Calculated properties

Calculations on AlMe3 adsorbed on Si(111), with one CH3 on each top Si atom (coverage 0.87 per nm², intact) with r²SCAN+rVV10 (remark: not checked against measurements) yield an adsorption energy with respect to half a free trimethylaluminum dimer of 0.10 eV.
With r²SCAN+rVV10, we obtain for AlMe3 adsorbed on chlorinated monoclinic HfO2(-111), with 2.3 terminal Cl and 6.9 bridging Cl per nm² (coverage 0.76 per nm², intact) (remark: not checked against measurements) an adsorption energy with respect to half a free trimethylaluminum dimer of -0.05 eV.
Calculations on the reaction GaCl(g) → GaCl* (adsorption of a growth species) on clean AlN(000-1)-(2×2) surface with Al adatoms (1.00 nm² cell) with ωB97M-V//r²SCAN+rVV10 (remark: not checked against measurements; a bond of the slab itself opens) yield an adsorption energy E_ads (negative if bound) of -1.40 eV.
Calculations on AlMe3 adsorbed on amorphous Si3N4 with 4.3 F and 4.3 NH per nm² (coverage 0.86 per nm², intact) with HSE06-D3//r²SCAN+rVV10 (remark: not checked against measurements; one small patch, and a learned potential made the glass; the surface is metastable, as it has a lower form) yield an adsorption energy with respect to half a free trimethylaluminum dimer of -0.65 eV.
Calculations on one molecule of HCl on a freestanding graphene monolayer missing two fused six-membered rings (10 atoms), with one hydrogen atom on each of the 8 pore-edge atoms with rev-vdW-DF2 on r²SCAN+rVV10 geometries (remark: r2SCAN+rVV10 missed its lab check on the few such cases measured) yield a physical adsorption energy (negative = energetically favorable) of -0.255 eV.